Simulation summary

Q: What does PBE give for neutral interstitial Mg in MgO₂Zn in #156 (simulation box of 32 atoms)?
A: The maximum host-atom displacement Δr_max is 1.743 Å.

Task: estimate the PBE result for a neutral O interstitial in Ti3Se2O4 in C2 (27-atom cell).
Answer: maximum host-atom displacement Δr_max 4.239 Å

Task: estimate the PBEsol result for a neutral Ge interstitial in Sn4GeS3Te2 in Cm (30-atom cell).
Answer: maximum host-atom displacement Δr_max 0.994 Å

Task: estimate the PBE result for the neutral Li interstitial in AlAs₃Ba₃ in #64 (simulation box of 28 atoms).
Answer: maximum host-atom displacement Δr_max 0.257 Å

Task: estimate the PBEsol result for the neutral O interstitial in Al₂AsInP₂ in #156 (simulation box of 24 atoms).
Answer: maximum host-atom displacement Δr_max 0.397 Å

Task: estimate the r2SCAN+rVV10 result for neutral interstitial Ge in hexagonal Bi₂Ge₂Te₅ (simulation box of 36 atoms).
Answer: maximum host-atom displacement Δr_max 0.251 Å

Task: estimate the LDA result for neutral interstitial N in δ-hafnium mononitride (simulation box of 32 atoms).
Answer: maximum host-atom displacement Δr_max 0.302 Å

Q: What does PBE give for the neutral C interstitial in wurtzite zinc(II) selenide in #186 (simulation box of 36 atoms)?
A: The maximum host-atom displacement Δr_max is 1.090 Å.

Q: What does PBEsol give for the neutral Li interstitial in MgO₄Zn₃ in #6 (simulation box of 32 atoms)?
A: The maximum host-atom displacement Δr_max is 0.217 Å.

Q: What does PBEsol give for neutral interstitial O in wurtzite magnesia in #186 (simulation box of 36 atoms)?
A: The maximum host-atom displacement Δr_max is 0.772 Å.

Q: What does PBEsol give for neutral interstitial Ge in GeIn₂O₇Si in #8 (simulation box of 33 atoms)?
A: The maximum host-atom displacement Δr_max is 0.773 Å.

Q: What does PBE give for the neutral B interstitial in CsCl-type AlIr (simulation box of 32 atoms)?
A: The maximum host-atom displacement Δr_max is 0.351 Å.

Q: What does PBEsol give for neutral interstitial Y in A-type yttrium(III) oxide (simulation box of 30 atoms)?
A: The maximum host-atom displacement Δr_max is 0.286 Å.

Q: What does PBEsol give for a neutral In vacancy (4-fold site) in In2CS in P3m1 (36-atom cell)?
A: The maximum host-atom displacement Δr_max is 0.400 Å.

Q: What does PBE give for neutral interstitial N in GaInN₂ in #156 (simulation box of 36 atoms)?
A: The maximum host-atom displacement Δr_max is 0.557 Å.

Task: estimate the LDA result for neutral interstitial Pd in palladium disulfide in #61 (simulation box of 24 atoms).
Answer: maximum host-atom displacement Δr_max 0.492 Å

Task: estimate the PBEsol result for the neutral O interstitial in magnesium germanium nitride in #156 (36-atom supercell, +1.6% in-plane biaxial strain, (0001)-oriented in the ordered crystal's frame).
Answer: maximum host-atom displacement Δr_max 0.603 Å

Q: What does PBE give for a neutral F interstitial in Li6ZnCl8 in Fm-3m (30-atom cell)?
A: The maximum host-atom displacement Δr_max is 1.169 Å.

Task: estimate the PBE result for the neutral Li interstitial in CSi₉ in #119 (simulation box of 50 atoms).
Answer: maximum host-atom displacement Δr_max 0.182 Å

Q: What does PBEsol give for the neutral N interstitial in indium(II) telluride in #225 (simulation box of 32 atoms)?
A: The maximum host-atom displacement Δr_max is 0.856 Å.

Task: estimate the PBE result for the neutral F interstitial in AlInO₃ in #194 (simulation box of 30 atoms).
Answer: maximum host-atom displacement Δr_max 1.397 Å

Task: estimate the PBE result for a neutral vacant O site (next to 1 Ta) in wolframite-type indium orthotantalate (simulation box of 24 atoms).
Answer: maximum host-atom displacement Δr_max 0.611 Å

Q: What does PBE give for the neutral Li interstitial in silver(I) iodide in #119 (+3% biaxial strain in the (001) plane, 32-atom supercell)?
A: The maximum host-atom displacement Δr_max is 2.761 Å.

Q: What does PBE give for a neutral Al interstitial in Al in Fm-3m (27-atom cell)?
A: The maximum host-atom displacement Δr_max is 1.127 Å.

Task: estimate the PBEsol result for the neutral C interstitial in CaIn in #139 (simulation box of 32 atoms).
Answer: maximum host-atom displacement Δr_max 0.101 Å

Task: estimate the PBEsol result for neutral interstitial Si in SiSn in #156 (simulation box of 24 atoms).
Answer: maximum host-atom displacement Δr_max 1.490 Å

Q: What does PBE give for a neutral vacant O site (4-fold site) in monoclinic LiO₂Y in #14 (simulation box of 32 atoms)?
A: The maximum host-atom displacement Δr_max is 0.098 Å.

Task: estimate the PBE result for the neutral Cu interstitial in Hf₃O₈Sn in #215 (simulation box of 24 atoms).
Answer: maximum host-atom displacement Δr_max 0.293 Å

Task: estimate the PBEsol result for the neutral B interstitial in Fe₂LaO₆Sr in #155 (simulation box of 40 atoms).
Answer: maximum host-atom displacement Δr_max 0.684 Å

Q: What does PBEsol give for neutral interstitial O in hafnium zirconate in #88 (simulation box of 24 atoms)?
A: The maximum host-atom displacement Δr_max is 0.674 Å.

Q: What does r2SCAN give for the neutral Cu interstitial in calcium orthoplumbate in #55 (simulation box of 28 atoms)?
A: The maximum host-atom displacement Δr_max is 0.738 Å.

Task: estimate the PBEsol result for a neutral O interstitial in S in P3121 (24-atom cell).
Answer: maximum host-atom displacement Δr_max 0.814 Å